{"compound": "LiTaO2", "space_group": "P63/mmc", "method": "HSEsol", "net moment [μB per atom]": 0.0}
{"compound": "NbCo2Zn", "space_group": "Fm-3m", "method": "r²SCAN", "net moment [μB per atom]": 0.0}